The Sc(Pd) (q = 0) defect (next to 3 Al, 6 Pd and 5 Sc) in Sc₂Pd₃Al [P3̄m1, trigonal] (relative to the pure elements, supercell of 48 atoms) was studied in DFT-PBEsol, where its defect formation enthalpy ΔH_f equals 2.13 eV.

Within DFT (LDA), the V(P) (q = 0) defect (site 3 of 8) in In₃Al₅P₈ [R3m, rhombohedral] (relative to the pure elements, supercell of 48 atoms) (remark: doubtful: it includes the strain energy of another functional's geometry) is found to have a defect formation enthalpy ΔH_f of 2.72 eV.

A neutral La interstitial in MgLa2Rh4Si3 [P-4m2] (30-atom cell, from the pure elements) was studied in r²SCAN+rVV10 (remark: doubtful: it includes the strain energy of another functional's geometry), where its defect formation enthalpy ΔH_f equals 3.48 eV.

The V(Ni) (q = 0) defect in Ir₃Ni [Pmmm, orthorhombic] (32-atom supercell, Ir-rich conditions) was studied in DFT (r2SCAN), where its defect formation enthalpy ΔH_f equals 1.54 eV.

Within MACE-MPA-0 (machine-learned potential), a neutral Cr interstitial in TiCrC [R3m] (36-atom cell, from the pure elements) is found to have a defect formation enthalpy ΔH_f of 2.31 eV.

The Zn(Ti) (q = 0) defect (site 2 of 2) in Ti₄ZnInO₂ [P6̄m2, hexagonal] (relative to the pure elements, supercell of 32 atoms) was studied in DFT (LDA) (remark: doubtful: it includes the strain energy of another functional's geometry), where its defect formation enthalpy ΔH_f equals 1.08 eV.

The Hf(Pt) (q = 0) defect in HfSnPt₂Se₈ [C2/m, monoclinic] (relative to the pure elements, supercell of 24 atoms) was studied in hybrid DFT (HSE06) (remark: doubtful: it includes the strain energy of another functional's geometry), where its defect formation enthalpy ΔH_f equals -2.04 eV.

Within MACE-MPA-0 (machine-learned potential), the Hᵢ (q = 0) defect in Sc₆In₂N [Fm3̄m, cubic] (relative to the pure elements, supercell of 36 atoms) is found to have a defect formation enthalpy ΔH_f of -0.84 eV.